PBEsol ΔSCF on r2SCAN geometries predicts that interstitial O in IGZO [#10] (Ga and Zn ordered in rows, charge 0, on the O site with 1 Ga at 1.94 Å and 3 In at 2.21 to 2.23 Å, atom: O with 1 O at 1.45 Å, 1 Ga at 1.90 Å and 1 In at 2.17 Å, part of the defect) (remark: such values missed their lab check) has an O 1s core-level binding energy shift relative to the average over O sites in the perfect crystal of 1.65 eV.
r2SCAN ΔSCF on HSE06 geometries gives an O atom (bonded to 1 H at 0.98 Å, 1 Ga at 1.88 Å and 1 Zn at 2.02 Å; bonded to the added H; 2.2 Å into the amorphous InGaZnO4 from the interface) at Si on Ga's site with added H (charge +2; 2.2 Å into the amorphous InGaZnO4 from the interface) in a stack of a-Al2O3 on a-InGaZnO4 (remark: atoms' shifts narrowly missed their lab check; one small model of the interface; includes a wider rearrangement of the stack) a XPS binding-energy shift of O 1s from the same atom's defect-free value of 1.82 eV.
HSE06 ΔSCF on r2SCAN geometries gives an O atom (neighbours Ga at 1.89 Å (which has 5 O), Zn at 1.94 Å (4 O), Zn at 1.94 Å (4 O); 3.45 Å from the defect) at interstitial H (charge -1; as H on metal; nearest metals Zn at 1.6 Å, In at 2.1 Å, Zn at 2.5 Å, Ga at 2.5 Å and Zn at 3.2 Å) in amorphous In-Ga-Zn oxide (In:Ga:Zn = 2:1:2) (remark: not checked against measurements; a learned potential made the glass; usually not the lowest form at this charge; includes a lasting rearrangement of the glass; without the cell's charged background, about 0.2 eV higher per unit of positive charge) a ΔBE(O 1s) relative to the O mean in the defect-free film of -0.22 eV.
r2SCAN ΔSCF on HSE06 geometries gives an O atom (bonded to 2 Si at 1.63 Å with an angle of 135°; 4.8 Å from the defect's centre; 4.0 Å into the amorphous SiO2 from the interface) at an O vacancy (charge 0; 3.5 Å into the amorphous SiO2 from the interface) in a stack of (001)-oriented monoclinic HfO2 on amorphous SiO2 (remark: atoms' shifts narrowly missed their lab check; one small model of the interface) a XPS binding-energy shift of O 1s from the same atom's defect-free value of -0.06 eV.
HSE06 ΔSCF on r2SCAN geometries predicts that an O atom (neighbours Ga at 1.90 Å (which has 5 O), Ga at 1.91 Å (3 O), Zn at 1.95 Å (4 O); 2.38 Å from the defect) at an O vacancy holding one H (charge -1; as H on metal; the missing O was bonded to 2 Ga and 1 Zn; nearest metals Ga at 1.4 Å, Zn at 1.5 Å, Ga at 2.1 Å, Zn at 3.1 Å and Ga at 3.3 Å) in amorphous Ga-Zn oxide (Ga:Zn = 2:1) (remark: not checked against measurements; a learned potential made the glass; metals trap two of the electrons, and in HSE06 such forms are almost never as stable as charge +1; without the cell's charged background, about 0.2 eV higher per unit of positive charge) has a ΔBE(O 1s) relative to the O mean in the defect-free film of -0.87 eV.
r2SCAN ΔSCF on HSE06 geometries gives an O atom (bonded to 2 Si at 1.61 to 1.62 Å with an angle of 132°; 2.9 Å into the amorphous SiO2 from the Si/SiO2 interface at the channel's upper face) in a stack of Si(001)/SiO2/HfO2 structure with aluminum incorporated in the gate dielectric (remark: atoms' shifts narrowly missed their lab check; one small model of the interface) an O 1s XPS chemical shift referenced to the mean line in the interior of the amorphous SiO2 above the channel of -0.05 eV.
PBEsol ΔSCF on r2SCAN+rVV10 geometries gives a surface O atom (bonded to La, and to Mo of the adsorbate; 1.8 Å above the adsorbate-free surface's top heavy atom) beside the adsorbed product of the step MoO2Cl2 → MoO2Cl* + Cl* on bare hexagonal La2O3(0001) surface (coverage 0.83 per nm²) (remark: its lab check passed, but had no case like this; the substrate's O line converged slowly; the product may have lower forms; a little less sure, as it converged slowly) an O 1s binding energy shift relative to the substrate peak of 1.06 eV.
HSE06 ΔSCF on r2SCAN geometries predicts that an O vacancy defect in α-quartz silicon dioxide (charge 0, atom: O with 2 Si at 1.61 Å, 3.5 Å from the defect) (remark: such values missed their lab check) has a ΔE_B(O 1s) relative to the perfect crystal of -0.09 eV.